Crystal; Space group; Case; Theory; Eg (HSE06+G0W0+SOC) [eV]; Exchange splitting of the conduction band minimum from G0W0 on top of HSE06 including spin-orbit coupling [eV]; Energy of the lowest unoccupied d state above the CBM (G0W0 on HSE06, with SOC) [eV]
LiNiSnO4; No. 74; start: HSE06; spin-polarised G0W0 from HSE06 (with r2SCAN+U's spin-orbit coupling added); 2.58; 0.84; 0.00
spinel MnFe2O4; -; start: HSE06; spin-polarised G0W0 from HSE06 (with r2SCAN+U's spin-orbit coupling added); 2.37; 2.06; 0.00